low-density a-InGaZnO4 model with ρ = 4.75 g·cm⁻³, O atom (bonded to 1 In and 2 Ga; 3.07 Å from the defect) at interstitial H (charge +1; as a hydroxyl; nearest metals Ga at 2.4 Å, In at 2.7 Å, Ga at 3.3 Å, Zn at 3.5 Å and Ga at 3.7 Å); LAK on r2SCAN geometries (remark: such values missed their lab check; a learned potential made the glass); ¹⁷O quadrupolar coupling constant C_Q: 4.61 MHz